Q: What does LDA give for monoclinic In₁₂P₆BiSb₄As in #8 (remark: doubtful: it includes the strain energy of another functional's geometry)?
A: The E_mix (ref. In₆P₃Sb₂As and In₆P₃BiSb₂, both Cm) is 0.972 meV atom⁻¹.